DFT results

r2SCAN predicts that bcc Mo Σ5 (001) twist grain boundary containing S (solute swapped for a Mo atom 0.4 Å from the plane of the boundary, one per 0.99 nm² of boundary area) (remark: this method missed its lab check) has a segregation energy from substitutional solution in bulk molybdenum (negative when the solute is bound) of -2.13 eV.